Computed values

Within HSE06 at r²SCAN's lattice, C on O's site next to interstitial H in monoclinic HfO2 (P21/c) (charge +3, at a 3-fold site of O, C1 symmetry, local vibrational mode: the 3rd highest of 5, a bend or wag of H across its bond to C) is found to have a ν_harm of 1180 cm-1. Within r²SCAN+rVV10, the band of the Si-O stretch of OH bonded to Si (mixed with the motion of the slab's own bonds; 4 modes per cell) at the reacting site before the step O-H* + SiMe3(NMe2) → O-SiMe2(NMe2)* + CH4 on amorphous SiO2 surface model (OH coverage = 4.1 nm⁻²) (supercell cross-section 1.5 nm²) (remark: such values missed their lab check in r2SCAN+rVV10; one small patch, and a learned potential made the glass) is found to have an intensity-weighted ⟨ν̃_harm⟩ of 964 cm-1 and a harmonic wavenumber ν̃ of the deuterated analogue (D instead of H) of 918 cm-1. Within r²SCAN+rVV10, the band of the O-H stretch of hydrogen-bonded OH bonded to two Al and Hf (the higher in wavenumber of 2 such; one mode per cell) at the reacting site after the step O-HfCl3* + H2O → O-HfCl2(OH)* + HCl (earlier: HfCl4 binds at O-H and loses Cl as HCl) on hydroxylated α-Al2O3(0001), with 15.3 bridging OH per nm² (1.4 nm² cell) (remark: such values missed their lab check in r2SCAN+rVV10; the product may have lower forms) is found to have a ν̃_harm of 3430 cm-1 and a harmonic wavenumber ν̃ of the deuterated analogue (D instead of H) of 2497 cm-1. gaseous CaI2⁺ (doublet, rearranged, cation of: calcium diiodide) was studied in ωB97X-D3(BJ), where its harmonic wavenumber of normal mode 1 of 3 in order of increasing frequency equals 113 cm-1, its harmonic wavenumber of normal mode 2 of 3 in order of increasing frequency equals 201 cm-1 and its harmonic wavenumber of normal mode 3 of 3 in order of increasing frequency equals 290 cm-1. A defect pair of Fe at an interstitial site and H at an interstitial site in diamond cubic silicon (charge +2, Cs symmetry, local vibrational mode: the only one found about its light atoms, an asymmetric Si-H-Si stretch) was studied in r²SCAN (remark: further local modes may be missing; rough, as the stretch pulls hard on its neighbours), where its ν_harm equals 2014 cm-1, its harmonic mode frequency ω (64-site supercell, Brillouin zone sampled at one point) equals 2049 cm-1 and its harmonic wavenumber with deuterium substituted for the hydrogen atom of the defect equals 1433 cm-1. Within r²SCAN, a defect pair of N at an interstitial site and N at an interstitial site in 4H-silicon carbide (4H polytype, charge 0, C1 symmetry, local vibrational mode: the 4th highest of 5 found about its light atoms) (remark: may lie within the host's longitudinal optical band) is found to have a ν_harm of 970 cm-1 and an ω_harm (¹⁴N → ¹⁵N at both defect N sites) of 966 cm-1. Within rev-vdW-DF2, the band of the symmetric Hf-O stretch of O bonded to C and Hf (one mode per cell) at the reacting site after the step N-H* + Hf(OMe)4 → N-Hf(OMe)3* + MeOH on β-Si3N4(0001) surface terminated with 6.0 NH2 and 6.0 NH per nm² (supercell cross-section 1.5 nm²) (remark: such values missed their lab check in r2SCAN+rVV10; the product may have lower forms; less sure, as it couples to atoms that were held) is found to have a ν̃_harm of 468 cm-1. gaseous ZrOI⁺ (singlet, cation of: iodooxozirconium) was studied in ωB97X-D3(BJ), where its harmonic wavenumber of normal mode 1 of 3 in order of increasing frequency equals 164 cm-1, its harmonic wavenumber of normal mode 2 of 3 in order of increasing frequency equals 297 cm-1 and its harmonic wavenumber of normal mode 3 of 3 in order of increasing frequency equals 1072 cm-1. Within r²SCAN, a defect pair of substitutional Ca on the Ga site and substitutional P on the N site in hexagonal gallium nitride (charge +1, C1 symmetry, local vibrational mode: the 2nd highest of 3, in a phonon gap) (remark: its lab check passed, but had no case like this) is found to have a ν_harm of 454 cm-1 and a harmonic LVM frequency for ¹⁵N instead of ¹⁴N at one nitrogen located 1.82 Å from the defect phosphorus of 444 cm-1. An O interstitial in β-gallium(III) oxide (C2/m, No. 12) (charge +1, at a 3-fold site of O, C1 symmetry, local vibrational mode: the only one, mainly a stretch of O-O) was studied in PBEsol at r²SCAN's lattice (remark: its lab check passed, but had no case like this), where its ν_harm equals 1104 cm-1. Within ωB97X-D3(BJ), gaseous ZnClI⁺ (doublet, cation of: chloroiodozinc) is found to have a harmonic wavenumber of normal mode 1 of 4 in order of increasing frequency of 62 cm-1, a harmonic wavenumber of normal mode 2 of 4 in order of increasing frequency of 67 cm-1, a harmonic wavenumber of normal mode 3 of 4 in order of increasing frequency of 184 cm-1 and a harmonic wavenumber of normal mode 4 of 4 in order of increasing frequency of 497 cm-1. Within PBEsol at r²SCAN's lattice, a vacancy of O next to interstitial H in rhombohedral LaAlO3 (R-3c) (charge +1, C2 symmetry, local vibrational mode: the 3rd highest of 3) (remark: the H fills the vacancy) is found to have a harmonic mode frequency ω (80-site supercell, Brillouin zone sampled at one point) of 889 cm-1.